## CaPt3O6 in Cmmm
r²SCAN+rVV10 results
density: 10.18 g/cm³
energy above competing phases: -42 meV/atom
cohesive energy: 5.05 eV/atom

## pseudowollastonite-type SrGeO3 in C2/c
r²SCAN results
net magnetic moment: 0.00 μB/atom

## CoNiAs in No. 189
r²SCAN results
density: 8.98 g/cm³
cohesive energy: 4.23 eV/atom
states at Fermi level: 0.314 per eV per atom

## Zr20Si16C in No. 1, spin-restricted
r²SCAN results
formation energy: -0.92 eV/atom